Calculated properties

Formula, Case, Theory, Remark, Quadrupole coupling C_Q of ⁶⁷Zn [MHz]
"indium zinc oxide (amorphous, 1 In per 2 Zn)", "Zn atom (bonded to 4 O at 1.97 to 2.08 Å), melt-quench model no. 4, without defects", LAK on r2SCAN geometries, such values missed their lab check; a learned potential made the glass, -18.5